Computed values

Formula  Space group  System  measured  Method  Remark  Result
Ba2Ge3SiO10  P21  -  -  HSE06 hybrid DFT  -  net spin moment 0.00 μB per atom
SrHf2N3  P-3m1  (01-12) surface  -  r2SCAN meta-GGA  -  electron work function 1.85 eV
triclinic CsRb₃InHf₂ZrSbO₁₂  P1, No. 1  -  -  r2SCAN meta-GGA  -  ionisation energy of a hydrogen-like donor 97.3 meV; effective donor Bohr radius aD 7.0 angstrom; static dielectric constant for point-charge screening 11.2
orthorhombic CaYAlO₄ (CALYO)  Cmcm, No. 63  -  -  r2SCAN meta-GGA  -  ρ_calc 4.67 g/cc; decomposition energy ΔEd (compound minus competing phases) 27 meV/atom; atomisation energy per atom 6.51 eV per atom
cubic TiV₂W  Fm3̄m, No. 225  -  -  r2SCAN meta-GGA  -  bulk modulus B 162 GPa
orthorhombic InNb₃O₈  Cmcm, No. 63  (010) surface plane, against: water  -  HSE06, as a correction to r2SCAN  the crystal distorts in a learned potential  HSE06 ionisation potential (IP) 6.09 eV; HSE06 electron affinity 3.69 eV
rhombohedral InAlSbAs  R3m, No. 160  -  -  r2SCAN+rVV10  -  net spin moment 0.00 μB per atom
CaLuTl2  P4/mmm  -  -  r2SCAN meta-GGA  -  calculated band gap 0.00 eV
cubic MgSc₂O₄  Fd3̄m, No. 227  (100) surface plane  -  r2SCAN+rVV10  -  semi-local DFT ionization potential (IP) 6.09 eV; χ (semilocal DFT) 1.65 eV
Dy4Be3Al3As9  P-3m1  -  -  DD-RSH-CAM  4f levels left out  calculated band gap 0.74 eV
hexagonal Nb₃Al₂C₂  P6₃/mmc, No. 194  (0001) surface plane  -  RPBE  -  DFT (RPBE) adsorption energy for H* -0.28 eV; ΔE_OH* (RPBE) -1.28 eV; RPBE adsorption energy of H relative to that of OH 1.00 eV
orthorhombic ZrSnSeS₂  Pnma, No. 62  -  -  r2SCAN+rVV10  -  net spin moment 0.00 μB per atom
tetragonal Sc₂CoGa  P4/mmm, No. 123  -  -  r2SCAN meta-GGA  -  largest atomic magnetic moment 1.49 Bohr magnetons; magnetisation μ0M 0.00 T; absolute value of the spin polarization at EF 0.00 %; magnetic energy difference ΔE = E_other − EFM (lowest-energy other order) -30 meV per magnetic atom
CsKSiAs2  C2/m  -  -  r2SCAN+rVV10  -  ρ_calc 3.62 g/cc; decomposition energy ΔEd (compound minus competing phases) 12 meV/atom; atomisation energy per atom 3.12 eV per atom
monoclinic Y₄Ta₁₂O₃₅S  Cm, No. 8  -  -  r2SCANh  -  calculated Eg^SOC 2.92 eV
Zr2CN  R-3m  -  -  GGA-PBEsol  -  bulk modulus B 253 GPa
TaNb2Re3  Cmmm  -  -  r2SCAN meta-GGA  -  bulk modulus B 285 GPa
Sc4As3Se  P-6m2  (10-10) surface  -  BEEF-vdW, on RPBE's structures  -  ΔE_ads of N* (DFT, BEEF-vdW) 0.18 eV
monoclinic Ca₅Si₂O₈(O₂)  P2₁/c, No. 14  (101̄) surface plane  -  r2SCAN meta-GGA  -  surface energy per unit area 1.04 J/m^2
rhombohedral Sc₂TaS₆  R3̄, No. 148  (101̄7) surface plane  -  r2SCAN+D4  -  surface energy per unit area 0.25 J/m^2
thortveitite-type magnesium pyroarsenate  -  -  density 3.982 g/cm³ (thortveitite type, directly measured density)  HSE06 hybrid DFT  -  calculated minimum direct band gap 5.58 eV; ρ_calc 3.96 g/cc; decomposition energy ΔEd (compound minus competing phases) -4 meV/atom
rhombohedral Ag₂BiNbO₆  R3, No. 146  -  -  r2SCAN meta-GGA  -  net spin moment 0.00 μB per atom
wurtzite BeSe  P63mc  -  -  HSE06 hybrid DFT  -  net spin moment 0.00 μB per atom
TaMnRu2  Fm-3m  (331) surface  -  r2SCAN meta-GGA  -  electron work function 4.30 eV
monoclinic Os₃As₂S₄  P2₁, No. 4  -  -  r2SCAN meta-GGA  -  bulk modulus B 174 GPa
monoclinic Pt₄Ag₄Ga  C2/m, No. 12  -  -  revTPSS  -  net spin moment 0.00 μB per atom
Bi2MnS4  C2/m  -  -  HSE06 hybrid DFT  -  calculated minimum direct band gap 2.10 eV
cubic Y₃ScS₆  Ia3̄, No. 206  -  -  HSE06 hybrid DFT  -  calculated minimum direct band gap 3.04 eV; calculated Eg^SOC 3.02 eV
monoclinic OsPt₂Sb₂As₂Te₂  P2₁, No. 4  -  -  HSE06 hybrid DFT  -  calculated band gap 0.26 eV
Ba2Pb4(OH)2S5  C2  -  -  vdW-DF3-opt2  -  volume per atom 22.8 Å3/atom
orthorhombic SrMgO₂  Pnma, No. 62  -  -  EOM-CCSD  -  mean photon energy of the F-centre absorption band by equation-of-motion CCSD 4.50 eV; EOM-CCSD excitation energy of the lowest F-center sub-band 4.17 eV; F-center band splitting (EOM-CCSD) 0.86 eV
triclinic Mg₈Hg₃MoSbTe₁₁  P1, No. 1  -  -  r2SCAN+rVV10  -  ρ_calc 4.99 g/cc; decomposition energy ΔEd (compound minus competing phases) 159 meV/atom; atomisation energy per atom 2.79 eV per atom